Computed values

α-cristobalite SiO2(101) with 4.9 single silanols per nm², band of the O-H stretch of hydrogen-bonded OH bonded to Si (one mode per cell) at the reacting site after the step O-HfCl3* + MeOH → O-HfCl2(OMe)* + HCl (earlier: HfCl4 binds at O-H and loses Cl as HCl), 1.6 nm² cell by r2SCAN+rVV10 (remark: the product may have lower forms) => mean bond distance of the stretching bonds 0.980 Å, bond-projected interatomic force constant in Cartesian coordinates 40.7 eV/Å², H-bond length d(H···O) 1.80 Å